{"formula": "monoclinic ZrO2", "sg": "P21/c", "case": "C on O's site next to Cl on O's site, charge 0, spin 1/2, on the O site with 4 Zr at a mean 2.21 Å and the O site with 3 Zr at a mean 2.09 Å, about C1 symmetry, nucleus: Zr with 5 O at 2.06 to 2.26 Å, 1 C at 2.31 Å and 1 Cl at 2.43 Å, 2.31 Å from the atom with the most spin", "xc": "r²SCAN on HSE06 geometries", "remark": "this charge is never the stable one; the isotropic part lacks core polarization; in a test radical the isotropic part was over 25% off the all-electron value", "Zr-91 spin-dipolar hyperfine constant A_dip (A∥ = A_iso + 2A_dip) [MHz]": -4.06}